{"formula": "the gas-phase protolysis PtH(CH3)(CO)2 + H2 → PtH2(CO)2 + CH4", "xc": "PBE0-D3(BJ)//ωB97X-D3(BJ)", "remark": "the same calculation in ωB97M-V missed its lab check on transition metals' reaction enthalpies", "enthalpy of reaction at 298 K [kJ mol⁻¹]": -66.4}
{"formula": "the gas-phase protolysis SiH3N(CH3)2 + PH3 → PH2SiH3 + HN(CH3)2", "xc": "PBE0-D3(BJ)//ωB97X-D3(BJ)", "enthalpy of reaction at 298 K [kJ mol⁻¹]": 21.6}
{"formula": "the gas-phase protolysis GeCl4 + H2O2 → GeCl3OOH + HCl", "xc": "r2SCAN-D4//ωB97X-D3(BJ)", "enthalpy of reaction at 298 K [kJ mol⁻¹]": 24.4}
{"formula": "exchange reaction WOF4(g) + Al(CH3)2Cl(g) → WOClF3(g) + Al(CH3)2F(g)", "xc": "CCSD(T)//ωB97X-D3(BJ)", "remark": "not checked against measurements", "enthalpy of reaction at 298 K [kJ mol⁻¹]": -1.2}
{"formula": "gas-phase protolysis Co(Me-amd)2 + N2H4 → Co(Me-amd)(NH2NH) + HMe-amd", "case": "HMe-amd: N,N'-dimethylacetamidine, Me-amd: N,N'-dimethylacetamidinate", "xc": "ωB97M-V//ωB97X-D3(BJ)", "remark": "this method missed its lab check on transition metals' reaction enthalpies; a ground state's spin is unsure", "enthalpy of reaction at 298 K [kJ mol⁻¹]": 76.1, "Δ_rG(100 °C, 1 bar) [kJ mol⁻¹]": 62.0, "Δ_rG(200 °C, 1 bar) [kJ mol⁻¹]": 57.3, "Δ_rG(300 °C, 1 bar) [kJ mol⁻¹]": 52.5, "Δ_rG(400 °C, 1 bar) [kJ mol⁻¹]": 47.4}
{"formula": "exchange reaction HfCl4(g) + Ga(CH3)3(g) → Hf(CH3)Cl3(g) + Ga(CH3)2Cl(g)", "xc": "PW6B95-D3(BJ)//ωB97X-D3(BJ)", "remark": "not checked against measurements", "enthalpy of reaction at 298 K [kJ mol⁻¹]": 33.7}
{"formula": "gas-phase reaction Cu[MeC(NMe)2] + NH2 → Cu(CH3NC(CH2)NCH3) + NH3", "case": "Me-amd: N,N'-dimethylacetamidinate", "xc": "PBE0-D3(BJ)//ωB97X-D3(BJ)", "remark": "the same calculation in ωB97M-V missed its lab check on transition metals' reaction enthalpies", "enthalpy of reaction at 298 K [kJ mol⁻¹]": -46.1}
{"formula": "gas-phase protonolysis Rh(Me-amd)(CO)2 + HBr → RhBr(CO)2 + HMe-amd", "case": "HMe-amd: N,N'-dimethylacetamidine, Me-amd: N,N'-dimethylacetamidinate", "xc": "r2SCAN-D4//ωB97X-D3(BJ)", "remark": "the same calculation in ωB97M-V missed its lab check on transition metals' reaction enthalpies", "enthalpy of reaction at 298 K [kJ mol⁻¹]": 35.1}
{"formula": "gas-phase insertion Pt(CH3)2(cod) + SiHCl → Pt(SiHClCH3)(CH3)(cod)", "case": "cod: 1,5-cyclooctadiene", "xc": "PW6B95-D3(BJ)//ωB97X-D3(BJ)", "remark": "the same calculation in ωB97M-V missed its lab check on transition metals' reaction enthalpies", "enthalpy of reaction at 298 K [kJ mol⁻¹]": -307.6}
{"formula": "the gas-phase reaction IrHBr2 → IrBr + HBr", "xc": "CCSD(T)//PBE0-D3(BJ)", "remark": "not checked against measurements; spin-orbit coupling is treated only roughly; the program warned about an electronic state", "reaction enthalpy at 298 K [kJ mol⁻¹]": 252.7}
{"formula": "exchange reaction RhHCl2(g) + AlH3(g) → RhH2Cl(g) + AlH2Cl(g)", "xc": "CCSD(T)//ωB97X-D3(BJ)", "remark": "not checked against measurements; a large T1 diagnostic", "enthalpy of reaction at 298 K [kJ mol⁻¹]": -142.7}
{"formula": "the gas-phase protolysis GeClI3 + HI → GeI4 + HCl", "xc": "r2SCAN-D4//ωB97X-D3(BJ)", "enthalpy of reaction at 298 K [kJ mol⁻¹]": -8.6}
{"formula": "Mo(OH)3F3 + H2O → Mo(OH)4F2 + HF (gas-phase protonolysis)", "xc": "PW6B95-D3(BJ)//ωB97X-D3(BJ)", "remark": "the same calculation in ωB97M-V missed its lab check on transition metals' reaction enthalpies", "enthalpy of reaction at 298 K [kJ mol⁻¹]": 22.8}
{"formula": "the gas-phase ligand exchange GaH(CH3)2 + BH3 → GaH2(CH3) + BH2CH3", "xc": "r2SCAN-D4//ωB97X-D3(BJ)", "remark": "not checked against measurements", "enthalpy of reaction at 298 K [kJ mol⁻¹]": -26.4}
{"formula": "the gas-phase ligand exchange Nb((CH3)3CN)(N(CH3)2)3 + BCl3 → Nb((CH3)3CN)(N(CH3)2)2Cl + BCl2N(CH3)2", "xc": "PBE0-D3(BJ)//ωB97X-D3(BJ)", "remark": "not checked against measurements", "enthalpy of reaction at 298 K [kJ mol⁻¹]": -166.6}
{"formula": "gas-phase abstraction reaction Al(CH3CH(CH3)O)(CH3)2 + O → Al(CH3C(CH3)O)(CH3)2 + OH", "xc": "PW6B95-D3(BJ)//ωB97X-D3(BJ)", "enthalpy of reaction at 298 K [kJ mol⁻¹]": -50.2}
{"formula": "insertion VCl4(g) + SiF2(g) → V(SiClF2)Cl3(g)", "xc": "ωB97M-V//ωB97X-D3(BJ)", "remark": "this method missed its lab check on transition metals' reaction enthalpies", "enthalpy of reaction at 298 K [kJ mol⁻¹]": -119.3, "Δ_rG(100 °C, 1 bar) [kJ mol⁻¹]": -62.7, "Δ_rG(200 °C, 1 bar) [kJ mol⁻¹]": -46.3, "Δ_rG(300 °C, 1 bar) [kJ mol⁻¹]": -29.9, "Δ_rG(400 °C, 1 bar) [kJ mol⁻¹]": -13.5}
{"formula": "reaction BBr3(g) + Si2Cl6(g) → BBr2SiCl3(g) + SiBrCl3(g)", "xc": "PBE0-D3(BJ)//ωB97X-D3(BJ)", "remark": "not checked against measurements", "enthalpy of reaction at 298 K [kJ mol⁻¹]": -6.1}
{"formula": "the gas-phase abstraction GaF3 + SiCl3 → GaF2 + SiCl3F", "xc": "r2SCAN-D4//ωB97X-D3(BJ)", "enthalpy of reaction at 298 K [kJ mol⁻¹]": -127.1}
{"formula": "Ni(CH2CHCH2)2 + HBr → Ni(CH2CHCH2)Br + CH3CHCH2 (gas-phase protonolysis)", "xc": "CCSD(T)//ωB97X-D3(BJ)", "remark": "the same calculation in ωB97M-V missed its lab check on transition metals' reaction enthalpies; a large T1 diagnostic", "enthalpy of reaction at 298 K [kJ mol⁻¹]": -37.7}
{"formula": "SiHFI2 + HF → SiF2I2 + H2 (gas-phase protonolysis)", "xc": "CCSD(T)//ωB97X-D3(BJ)", "enthalpy of reaction at 298 K [kJ mol⁻¹]": -128.3}
{"formula": "the gas-phase protolysis NiCp(NO) + HCOOH → Ni(HCOO)(NO) + CpH", "xc": "PBE0-D3(BJ)//ωB97X-D3(BJ)", "remark": "the same calculation in ωB97M-V missed its lab check on transition metals' reaction enthalpies; spin-contaminated", "enthalpy of reaction at 298 K [kJ mol⁻¹]": 66.2}
{"formula": "the gas-phase protolysis WCl2F3 + HF → WClF4 + HCl", "xc": "CCSD(T)//ωB97X-D3(BJ)", "remark": "the same calculation in ωB97M-V missed its lab check on transition metals' reaction enthalpies; strong spin-orbit coupling is left out", "enthalpy of reaction at 298 K [kJ mol⁻¹]": -3.9}
{"formula": "addition reaction RuO4 + HF → RuO3(OH)F in the gas phase", "xc": "r2SCAN-D4//ωB97X-D3(BJ)", "remark": "not checked against measurements; a species has a lower, rearranged form", "enthalpy of reaction at 298 K [kJ mol⁻¹]": 68.1}
{"formula": "addition reaction WOF4 + N2H4 → W(NH2NH)(OH)F4 in the gas phase", "xc": "CCSD(T)//ωB97X-D3(BJ)", "remark": "not checked against measurements", "enthalpy of reaction at 298 K [kJ mol⁻¹]": -22.9}
{"formula": "the gas-phase silylation ScCp2Cl + Si2H6 → Sc(SiH3)Cp2 + SiH3Cl", "xc": "PW6B95-D3(BJ)//ωB97X-D3(BJ)", "remark": "not checked against measurements", "enthalpy of reaction at 298 K [kJ mol⁻¹]": 109.1}
{"formula": "reaction NbI5(g) + SiH2Cl2(g) → Nb(SiHCl2)I4(g) + HI(g)", "xc": "PW6B95-D3(BJ)//ωB97X-D3(BJ)", "remark": "not checked against measurements; an atom bridges the metal and another atom in the product", "enthalpy of reaction at 298 K [kJ mol⁻¹]": 69.9}
{"formula": "gas-phase oxidative addition Ir(acac)(cod) + N2H4 → Ir(acac)(NH2)2(cod)", "case": "acac: acetylacetonate, cod: 1,5-cyclooctadiene", "xc": "PW6B95-D3(BJ)//ωB97X-D3(BJ)", "remark": "the same calculation in ωB97M-V missed its lab check on transition metals' reaction enthalpies", "enthalpy of reaction at 298 K [kJ mol⁻¹]": -25.1}
{"formula": "the gas-phase ligand exchange AlH2Cl + SiH4 → AlH3 + SiH3Cl", "xc": "PW6B95-D3(BJ)//ωB97X-D3(BJ)", "remark": "not checked against measurements", "enthalpy of reaction at 298 K [kJ mol⁻¹]": 77.3}
{"formula": "gas-phase oxidative addition Ir(MeC(NMe)2)(CO) + CH3CH2I → Ir(MeC(NMe)2)(C2H5)I(CO)", "case": "Me-amd: N,N'-dimethylacetamidinate", "xc": "PW6B95-D3(BJ)//ωB97X-D3(BJ)", "remark": "the same calculation in ωB97M-V missed its lab check on transition metals' reaction enthalpies", "enthalpy of reaction at 298 K [kJ mol⁻¹]": -236.7}
{"formula": "Ta(CH3)3ClI + HI → Ta(CH3)3I2 + HCl (gas-phase protonolysis)", "xc": "PBE0-D3(BJ)//ωB97X-D3(BJ)", "remark": "the same calculation in ωB97M-V missed its lab check on transition metals' reaction enthalpies", "enthalpy of reaction at 298 K [kJ mol⁻¹]": 18.2}
{"formula": "abstraction RhH(CO)4(g) + Cl(g) → Rh(CO)4(g) + HCl(g)", "xc": "PBE0-D3(BJ)//ωB97X-D3(BJ)", "remark": "the same calculation in ωB97M-V missed its lab check on transition metals' reaction enthalpies", "enthalpy of reaction at 298 K [kJ mol⁻¹]": -152.1}